Simulation summary

* monoclinic Sr2PrSbO6(112) surface [P2_1/c]: r²SCAN surface energy σ 1.15 J/m²
* rhombohedral Ca3Nb2O8 [R-3m]: r2SCANh (remark: without LO-TO splitting) highest phonon wavenumber at q = 0 (without LO–TO splitting) 918 cm-1
* orthorhombic Bi2Se3 [Pnma]: HSE theoretical E_gap 1.53 eV; vs measured: Bi2Se3 (tetradymite, R-3m): band gap 0.27 eV (298 K)
* rhombohedral Th5C4 [R-3m]: r²SCAN E_f -0.39 eV atom⁻¹